Computed values

At the HSE06 level, the Mg-vacancy pair (Mg_B–V_N) in cubic BN (charge +1, spin 1/2, about C3v symmetry, nucleus: B with 4 N at 1.54 to 1.61 Å, 2.36 Å from the atom with the most spin, mean of 3 alike) shows a quadrupole coupling eQVzz/h of ¹¹B of 0.80 MHz, a field-gradient asymmetry η of 0.26, a net spin on the atom (in its Voronoi cell) of 0.006 electrons, a net s spin on the atom (in its PAW sphere) of 0.001 electrons and a net p spin on the atom (in its PAW sphere) of 0.003 electrons.